Computed values

We ran RPBE ΔSCF on r2SCAN+rVV10 geometries on an O atom (bonded to C, and to W of the surface; one of 2 alike) of intact adsorbed tricarbonyl(1,3-cyclohexadiene)ruthenium on clean (110) surface of tungsten (0.88 nm⁻² coverage) (remark: its lab check passed, but had no case like this; partly dissociated, with a bond stretched by over 18%) and found that its core-level O 1s binding energy (from the Fermi level, calibrated to one measured line) is 530.79 eV. We ran DD-PBE0 on HSE06 geometries on a complex of gallium substituting for aluminum and zinc substituting for aluminum in α-aluminum(III) oxide (space group No. 167) (charge 0, spin 1/2, about C1 symmetry, nucleus: Zn with 5 O at 1.91 to 2.16 Å, part of the defect, 2.26 Å from the atom with the most spin) (remark: HSE06, which gave the structure, may spread the hole too far; the isotropic part lacks core polarization) and found that its isotropic ⁶⁷Zn hyperfine coupling a is -31.9 MHz and its axial ⁶⁷Zn hyperfine coupling b (A∥ = a + 2b) is 6.73 MHz. When interstitial Li at the core of the 30° Shockley partial dislocation with As core atoms in boron monoarsenide (space group No. 216) (Burgers vector 1/6⟨112⟩, line along ⟨110⟩, glide plane (111), core structure: glide set, with its core atoms paired along the line, one defect per 13.5 Å of line) is calculated with r2SCAN, the distance from Li to its nearest atom (at the core, charge -1) is 2.26 Å, the Löwdin charge of Li (at the core, charge -1) is 0.78 e, the distance of its best site from the core's centre (charge -1) is 0.3 Å and the excess Voronoi volume of its best site in the clean core (charge -1) is 8.2 %. When thermal ALD of HfSi films on a (210)-oriented, Si-terminated HfSi substrate (b < c < a) by successive exposures to HfCl₄ and SiH₃Cl (doses: 10 Pa for 2 s then 100 Pa for 10 s, with 5 s purges) is calculated with a mean-field microkinetic model on rev-vdW-DF2 (worse than guessing on published processes) (remark: this model missed its lab check; some by-products' volatility is assumed; no growth of HfSi; that may be false, as this functional puts deposition too far uphill), the net Hf growth per cycle (100 °C) is 0.00 atoms/nm², the net Si growth per cycle (100 °C) is 0.00 atoms/nm², the net Hf growth per cycle (200 °C) is 0.00 atoms/nm², the net Si growth per cycle (200 °C) is 0.00 atoms/nm², the net Hf growth per cycle (300 °C) is 0.00 atoms/nm² and the net Si growth per cycle (300 °C) is 0.00 atoms/nm². We ran r2SCAN+rVV10 on rock salt AlN with Ga on 16.7% of the cation sites and Gd on 16.7% of the cation sites (stress-free, one quasi-random Al32Ga8Gd8N48 cell) (remark: not checked against measurements) and found that its lattice constant a is 4.285 Å. When the elementary step CH₃CH₂I* ⟶ C₂H₅* + I* on a Ru(0001) surface precovered with 1,5-cyclooctadiene at 1.3 nm⁻² (1.59 nm² cell, cod: 1,5-cyclooctadiene) is calculated with optB88-vdW//rev-vdW-DF2 (remark: the same calculation in rev-vdW-DF2 missed its lab check on clean surfaces' barriers; any barrier to entering the layer is left out; further bonds break past the saddle), the energy of the transition state relative to the gas-phase reactant is -1.09 eV. When the band of the Si-N stretch of NH bonded to Hf and Si (mixed with the Si-N stretch of NH2 bonded to Si; one mode per cell) at the reacting site after the step N-H* + HfCl4 → N-HfCl3* + HCl on β-Si₃N₄(101̄0) (NH₂: 4.5 nm⁻², NH: 4.5 nm⁻²) (1.3 nm² supercell) is calculated with rev-vdW-DF2 (remark: the product may have lower forms), the mean length of the stretching bonds is 1.720 Å. When the reaction Nb-O + H2 → Nb-H + H-O of one molecule with one Nb-O bond in glassy Nb₂O₅ (attack at the Nb of one NbO7 unit, 1.89 Å bond taken as typical, leaving O shared by 2 Nb with a bridging angle of 139°) is calculated with rev-vdW-DF2 on r2SCAN+rVV10 geometries (remark: not checked against measurements; a learned potential made the glass; the search is unsure in glasses with a metal), the energy of the molecule beside the bond before it reacts (relative to the free gas and the empty glass) is 0.08 eV. When InGaZnO₄ (space group R3m) doped with 1.4×10²¹ cm⁻³ B on 11.1% of the Zn sites (periodically doped crystal, Ga and Zn segregated by layer, neutral dopants in a Cs configuration, cell held at the pristine r2SCAN size and shape, no spin-orbit interaction) is calculated with HSE06 on r2SCAN geometries (remark: not checked against measurements; another form is close in energy, and other methods may prefer it), the shift of the valence band edge on doping (aligned at the host's cores) is -0.063 eV, the spectral weight kept by the valence band edge is 65 %, the share of the valence band edge on B is 0.0 %, the shift of the conduction band edge on doping (aligned at the host's cores) is -0.224 eV, the spectral weight kept by the conduction band edge is 97 % and the share of the conduction band edge on B is 0.7 %. When the etch step *OH + *OH → *O + H2O(g) (H2O forming from OH and a neighbouring OH; once the site has reacted with 2 HF) on β-Ga₂O₃(010) surface without terminating groups (1.37 nm² supercell) is calculated with HSE06-D3(BJ)//r2SCAN+rVV10 (remark: the saddle covers only a later part of the step; the surface is metastable, as it has a lower form), the computed gap of the thin slab with its surface states (at the transition state) is 3.04 eV. When near-interfacial oxygen vacancy in the SiO₂/GaN(11̄00) system (within a-SiO₂, 4.5 Å beyond interface 1, first shell of 2 Si) is calculated with HSE06 (remark: one site in one model; a metastable level; this method missed its lab check; includes rebonding), the vertical level above valence band of GaN (charge +1 to 0) is 2.50 eV, the relaxation energy after the vertical transition (charge +1 to 0) is 2.13 eV and the mass-weighted displacement ΔQ between the charge states (+1/0) is 2.8 amu^½ Å. When a Cl atom (bonded to Al, and to Hf of the surface; one of 2 alike) of intact adsorbed AlCl3 on bare m-HfO₂(1̄11) surface (0.76 nm⁻² coverage) is calculated with HSE06 ΔSCF on r2SCAN+rVV10 geometries (remark: not checked against measurements), the core-level Cl 2p3/2 binding-energy shift (relative to Cl bonded to Al in gaseous AlCl3) is -1.88 eV. We ran r2SCAN ΔSCF on an added Si atom (bonded to 8 Mo at 2.47 to 3.05 Å; 0.4 Å into the electrode from the electrode's outer plane) at Si on Mo's site (0.4 Å into the electrode from the electrode's outer plane) in a stack of Mo(110)/m-HfO₂(010)/Mo(110) stack with 5.6 extra O atoms per nm² (remark: atoms' shifts narrowly missed their lab check; one small model of the interface; includes a wider rearrangement of the stack) and found that its core-level Si 2p binding energy (from the Fermi level, calibrated to one measured line) is 99.15 eV. We ran rev-vdW-DF2 on adsorbed MoCl₄ on Si-terminated Mo₃Si(110) carrying 7.4 pre-adsorbed Cl per nm² (1.35 nm² surface supercell) (remark: this method missed its lab check on clean surfaces; the layer rearranges into a higher form than its reference, and a lower one may exist) and found that its adsorption energy (negative if bound) is -0.66 eV. We ran r2SCAN+rVV10 on rev-vdW-DF2 geometries on an ordered monolayer of the phosphonic acid C10H6F17O3P (R-PO(OH)2 → RPO3H* + H*, R = 1H,1H,2H,2H-perfluorodecyl, H* on a surface anion) on clean rutile SnO₂(110) (areal density 3.11 nm⁻², 2-molecule supercell) (remark: this kind of calculation missed its lab check; sensitive to the slab's thickness; such changes were mostly too negative; a proton has passed between the heads, so the equation gives their average form) and found that its change in work function on coating (the step in the vacuum level, with no band bending) is -0.20 eV. When an In atom (bonded to 6 O; 3.27 Å from the defect) at an O vacancy with one H 2.0 Å away (charge -1; as H on metal; the missing O was bonded to 1 In and 2 Ga; the metals nearest to the vacant site are In at 1.5 Å, Ga at 2.0 Å, Ga at 2.6 Å, Zn at 3.3 Å and Ga at 3.4 Å) in amorphous In-Ga-Zn oxide (In:Ga:Zn = 2:3:1) is calculated with HSE06 on r2SCAN geometries (remark: such values missed their lab check, which had only other elements; a learned potential made the glass; it may ionize in a larger cell; metals trap two of the electrons, and in HSE06 such forms are almost never as stable as charge +1), the quadrupole coupling C_Q of ¹¹⁵In is -215 MHz.